{"formula": "Mn3In4Cl10", "sg": "I4/mmm", "xc": "r2SCAN+U+rVV10", "computed VBM–CBM gap [eV]": 3.41}
{"formula": "Mg3Fe4V6O24", "sg": "P-1", "xc": "r2SCAN+U shifted to the HSE06 gap", "static refractive index n(0)": 2.09, "ε_inf": 4.38, "n at 589 nm": 2.18, "birefringence in the long-wavelength limit": 0.063, "birefringence at a wavelength of 589 nm": 0.070, "constringence": 17}